Within r2SCAN0, monoclinic ordered Hf<sub>0.25</sub>Ti<sub>0.25</sub>Zr<sub>0.5</sub>S<sub>0.5</sub>Se<sub>1.5</sub> [Pm] (superlattice with 1/1 periodicity) is found to have a reflectivity at 589 nm of 31.71 %, an index of refraction at 589 nm of 3.575, an extinction coefficient at 589 nm of 0.092, an index of refraction at 193 nm of 2.630 and an extinction coefficient at 193 nm of 1.796.
Pd3Sc2Sm [P4/mmm] was studied in DFT-PBEsol, where its magnetization M equals 1.0 μB per atom.
rhombohedral AuAg [R-3m] was studied in DFT-r2SCAN, where its D(E) averaged from about 0.4 eV below to about 0.4 eV above E<sub>F</sub> equals 0.263 states/eV per atom.
Within PET-OMat-S (machine-learned potential), In4SbAs2P [Cm] (1 + 1 superlattice) is found to have a ΔH<sub>f</sub> of -0.2 eV atom⁻¹.
Within MACE-MPA-0 (machine-learned potential), orthorhombic TaNbRu2Co2Pt2 [Pmmm, #47] (1/1 superlattice) is found to have a ΔH<sub>f</sub> of -0.4 eV atom⁻¹.
tetragonal PdPtSi [P4/nmm] (superlattice with 1/1 periodicity) was studied in SCAN, where its theoretical electronic band gap equals 0.0 eV.
Within MS2, orthorhombic Rb<sub>2</sub>Pt<sub>3</sub>S<sub>4</sub> [Fmmm] (remark: doubtful) is found to have an orientationally averaged effective hole mass (harmonic average) of 1.195 mₑ.
Within DFT-PBEsol, rhombohedral Co<sub>4</sub>Fe [R-3m] is found to have a ΔH<sub>f</sub> of 0.0 eV atom⁻¹.